Computed values

With HSE06, we obtain for the point defect Na(In) in indium monophosphide (charge -1, spin 1/2, about C3v symmetry, nucleus: P with 3 In at 2.50 to 2.51 Å and 1 Na at 2.66 Å, 4.55 Å from the atom with the most spin, mean of 3 alike) (remark: the isotropic part lacks core polarization) a smallest-magnitude principal value of the ³¹P hyperfine tensor of 6.07 MHz, a middle principal phosphorus-31 HFC value by magnitude of 6.37 MHz and a ³¹P HFC Azz (principal value of largest magnitude) of 25.1 MHz.